First-principles data

Task: estimate the PET-MAD-S 1.6 (machine-learned potential) result for rhombohedral Sn5STe4 in R-3m.
Answer: C44 34.70 GPa, νH 0.275, polycrystalline P-wave velocity 3.354 km s⁻¹, polycrystalline shear wave velocity 1.869 km s⁻¹ and Debye temperature from elastic constants 197.6 K

Q: What does DFT-PBEsol give for the (100) surface plane of tetragonal LaRhGa3 in I4mm (slab thickness = 6.4 Å)?
A: The DOS within ~0.2 eV of EF is 0.743 states/eV per atom.

Task: estimate the HISS result for neutral antisite Cu on the Sn sublattice in a sheet of Cu2SnBr6 (36-atom supercell) (remark: doubtful).
Answer: VBM depth below vacuum 7.08 eV

Task: estimate the DFT-r2SCAN result for a neutral Ni-site vacancy (site 3 of 3) in tetragonal CoPt6Ni5 in P4/mmm (48-atom supercell).
Answer: DOS within ~0.4 eV of EF 0.946 states/eV per atom, spin polarisation near the Fermi level -59.30 %, total magnetization of the cell 35.37 μ_B and highest spin moment of any atom 2.314 μ_B